Calculated properties

r2SCAN run on Tl2Pt3Sr [P6/mmm, #191] (remark: without LO-TO splitting) finished: highest zone-center phonon = 172 cm-1